DFT (r2SCAN) run on Ca2Ti7O16 (No. 148) finished: gap slope with pressure = 12.4 meV/GPa, theoretical gap slope with log volume = -2.59 eV, theoretical least direct gap slope with log volume = -2.58 eV, hydrostatic bulk modulus = 209 GPa
r2SCAN+rVV10 run on Fr4TeSe (P4/mmm) finished: hole mass (in the ab plane) = 2.0 m_e, hole mass (along c) = 3.4 m_e
DFT (r2SCAN) run on Ga2O3 (P63/mmc) finished: electron mass (in the ab plane) = 0.25 m_e, electron mass (along c) = 0.26 m_e; vs observed: Ga2O3 (β, C2/m): electron mass 0.28 m_e, electron mass 0.28 m_e (single crystal, approximate)
DFT (r2SCAN) run on Ti4InC (No. 63) finished: states at the Fermi level = 0.65 per eV per atom
DFT (r2SCAN) run on Nb3P2 (No. 62) finished: electrons per atom (filled shells, Nb 4d) = 4.4, band centre from the Fermi level (filled shells, Nb 4d) = -2.96 eV, electrons per atom (filled shells, P 3p) = 3.5, band centre from the Fermi level (filled shells, P 3p) = -4.76 eV
DFT (r2SCAN) run on In2(HPO3)3 (P63/m) finished: electrons per atom (filled shells, In 5s) = 0.5, band centre from the valence band top (filled shells, In 5s) = -5.77 eV, electrons per atom (filled shells, In 5p) = 0.8, band centre from the valence band top (filled shells, In 5p) = -3.98 eV, electrons per atom (filled shells, H 1s) = 1.0, band centre from the valence band top (filled shells, H 1s) = -3.27 eV
hybrid DFT (HSE06) run on Ag2HfTeO6 (No. 146) finished: theoretical band gap = 2.35 eV
hybrid DFT (HSE06) run on NdTaO4 (P2/c) (remark: 4f levels left out) finished: theoretical least direct gap = 5.96 eV, theoretical band gap with spin-orbit coupling = 5.54 eV, theoretical least direct gap with spin-orbit coupling = 5.91 eV
r2SCAN+U run on K3TlCo2F9 (P-3m1) finished: formation energy = -2.54 eV/atom
r2SCAN+rVV10 shifted to the HSE06 gap run on Na2LiPSe4 (No. 82) finished: theoretical onset above band gap = 0.57 eV, onset of direct absorption at 10 per μm = 4.01 eV, direct absorption at 589 nm = 0.00 per μm, efficiency of an ideal solar cell 0.5 μm thick by direct absorption = 6.7 %
DFT (r2SCAN) run on VNi14Ga (P4/mmm) finished: volume = 10.8 Å³/atom
r2SCAN+rVV10 shifted to the HSE06 gap run on C11H16O2 (P21) finished: refractive index at 589 nm (along b) = 1.65, refractive index at 589 nm (at 18° from c) = 1.65, refractive index at 589 nm (at 17° from a) = 1.68
DFT (r2SCAN) run on LiZr3In4 (No. 123) finished: mean Bader charge (Li) = 0.84 e, mean Bader charge (Zr) = 0.88 e, mean Bader charge (In) = -0.87 e
r2SCAN+U run on EuCrGeO5 (No. 55) finished: hole mass (along b) = 6.0 m_e, hole mass (along a) = 9.8 m_e
DFT (r2SCAN) run on skutterudite CoP3 finished: field gradient Vzz (Co) = -3.45 ×10²¹ V/m², field gradient's asymmetry (Co) = 0.00, quadrupole coupling size (Co) = 35.1 MHz, highest NQR line (Co) = 7.52 MHz, field gradient Vzz (P) = -5.71 ×10²¹ V/m², field gradient's asymmetry (P) = 0.73
DFT (r2SCAN) run on HfTiB3 (No. 63) finished: reflectance (450 nm) = 49 %, reflectance (550 nm) = 47 %, reflectance (633 nm) = 47 %, reflectance (650 nm) = 47 %